[PBEsol on r2SCAN geometries] reconstructed bare monoclinic HfO2(001) with O then replaced by 2 Cl at 5.7 per nm², recoil ejection of HfCl2 from the surface, HfCl2 pushed outward along the surface normal as a whole, 1 Hf-O and 2 Hf-Cl bonds to the substrate, Hf 1.98 Å under the highest atom, 1.06 nm² surface cell, 0 K (remark: not checked against measurements): frozen-fragment dissociation energy for loss of neutral HfCl2 = 11.29 eV
[rev-vdW-DF2 on r2SCAN+rVV10 geometries] SiO2 glass of ordinary density modelled by the bond-switching method, one HF molecule, most stable site in a single supercell, center 2.6 Å from the nearest unperturbed host atom, shortest guest–host distance d(H–O) = 1.66 Å (remark: not checked against measurements; the glass is a bond-switching model): ΔE_sol (free gas → dissolved state, negative if exothermic) = -0.51 eV